According to ωB97X-D3(BJ), gaseous MoO2(Me-amd)2⁻ (doublet, rearranged, anion of: bis(N,N'-dimethylacetamidinato)dioxomolybdenum) has a shortest Mo-O distance of 1.714 Å and a shortest Mo-N distance of 2.112 Å.

At the ωB97X-D3(BJ) level, gaseous MoO2Cl2(AsH3)⁻ (doublet, in loosely held pieces, anion of: (arsine)dichlorodioxomolybdenum) shows a shortest Mo-O distance of 1.702 Å, a shortest Mo-Cl distance of 2.349 Å and a Mo-As distance of 3.903 Å.